Zr3AlC2 in P63/mmc, on the lattice of Ta3AlC2
functional: DFT (PBEsol)
⟨d<sub>NN</sub>⟩: 2.279 Å
mean first-shell distance at the Zr site: 2.198 Å

palmierite-type Nb<sub>2</sub>Ba<sub>3</sub>O<sub>8</sub> in R-3m, ε = +4.5% along [1-100], all other strain components zero
functional: r2SCAN meta-GGA
⟨d<sub>NN</sub>⟩: 2.038 Å
minimum first-shell distance around Ba: 2.585 Å
maximum first-shell bond length around barium: 2.830 Å

NiAs-type CrTe, +3.6% shear, axes [1-100] and [0001]
functional: DFT (PBE)
⟨d<sub>NN</sub>⟩: 2.807 Å
minimum first-shell distance around Te: 2.802 Å
maximum first-shell bond length around tellurium: 2.896 Å

Cu3In4 in I4/mmm, +3% biaxial strain in the (100) plane, other dimensions held
functional: r2SCAN meta-GGA
⟨d<sub>NN</sub>⟩: 2.762 Å
minimum first-shell distance around In: 2.797 Å
maximum first-shell bond length around indium: 3.854 Å